When monoclinic VLiO3 in #8 is calculated with PBEsol, the K0 is 46 GPa.
We ran LDA on tetragonal ZnSr2 in #140 (remark: doubtful: it includes the strain energy of another functional's geometry) and found that its ΔEf is -0.04 eV/atom.